DFT results

amorphous Si54Na30B16 oxide by r2SCAN+rVV10 (remark: a learned potential made the glass) => cv (harmonic, 100 K) 0.343 kJ/(kg K), cv (harmonic, 150 K) 0.501 kJ/(kg K), cv (harmonic, 200 K) 0.627 kJ/(kg K), cv (harmonic, 250 K) 0.730 kJ/(kg K), cv (harmonic, 300 K) 0.817 kJ/(kg K), cv (harmonic, 400 K) 0.949 kJ/(kg K)